DFT results

formula; symmetry; system; method; remark; distance from I to Si (the 4 nearest Si) [Å]; stretching force constant between I and Si (the 4 nearest Si) [eV/Å²]
3C-SiC; F-43m, #216; substitutional I on the C site, charge state +1; DFT-PBEsol; from a small supercell, whose images affect the defect strongly; 2.45; 8.0